{"compound": "Co3Pd", "space_group": "P63/mmc", "system": "spins alternating (0001) planes", "method": "v2-sregTM", "net moment [μB per atom]": 0.00}
{"compound": "FeCaSi2", "space_group": "#63", "system": "P = 2.5 GPa", "method": "r2SCAN", "net moment [μB per atom]": 0.00}